[HSE] LuNbO4 (I4_1/a), in the LuBiO4 lattice (remark: doubtful): hole mass (harmonic mean over directions) = 2.300 m_e
[GGA-PBEsol] RbAu2PSe4 (I222): hole mass (harmonic mean over directions) = 0.459 m_e
[rMGGAC] Rb3TaS4 (I-43m), in the Rb3TaSe4 lattice: hole mass (harmonic mean over directions) = 2.098 m_e
[r2SCAN+D3(BJ)] C10H24Cu2N4O8 (P-1) (remark: not the ground state; doubtful): hole mass (harmonic mean over directions) = 3.448 m_e